Computed values

| formula | case | method | remark | result |
|---|---|---|---|---|
| N2H4* + F* → NH2NH* + HF* on Mo(110) predosed to 7.1 F per nm² | 1.12 nm² cell | harmonic transition-state theory on RPBE//rev-vdW-DF2 | the layer rearranges into a higher form than its reference, and a lower one may exist | log10 of the forward rate constant in s⁻¹ (200 °C, per site at unit coverages) 4.7; log10 of the forward rate constant in s⁻¹ (300 °C, per site at unit coverages) 6.1; log10 of the forward rate constant in s⁻¹ (400 °C, per site at unit coverages) 7.1 |
| elementary step CH2C(CH2)CO* + * → CH2CCH2* + CO* on Ru(0001) | - | harmonic transition-state theory on rev-vdW-DF2 | this method missed its lab check on barriers | log10 of the forward rate constant in s⁻¹ (200 °C) 9.6; log10 of the forward rate constant in s⁻¹ (300 °C) 10.3; log10 of the forward rate constant in s⁻¹ (400 °C) 10.9; log10 of the backward rate constant in s⁻¹ (300 °C, per site at unit coverages) 3.8 |